First-principles data

RPBE on rescaled r2SCAN geometries run on hexagonal TaN (P-6m2), free-standing 1.56 nm diameter [2-1-10] nanowire, modeled as a periodic Ta26N26 cell of 52 atoms finished: maximum magnetic moment per atomic site = 0.34 μB, algebraically smallest magnetic moment on any atom (largest moment defined as positive) = -0.01 μB, sum of local magnetic moments per 52-atom cell = 1.57 μB
PBEsol on rescaled r2SCAN geometries run on cubic CoSi (P2_13), free-standing 0.76 nm thick (111) film, asymmetric 12-layer slab, Co-terminated top cut 0.71 Å above the underlying Si layer, ordered N adlayer of 3 atoms nm⁻² on top (remark: functionals differ widely on its moments) finished: maximum magnetic moment per atomic site = 0.41 μB, algebraically smallest magnetic moment on any atom (largest moment defined as positive) = -0.23 μB, sum of local magnetic moments per 25-atom cell = 0.73 μB
DFT (PBEsol) run on Ni (Fm-3m), free-standing 1.2 nm thick (111) film, 6 atomic layers finished: maximum magnetic moment per atomic site = 0.66 μB, algebraically smallest magnetic moment on any atom (largest moment defined as positive) = 0.62 μB, sum of local magnetic moments per 6-atom cell = 3.86 μB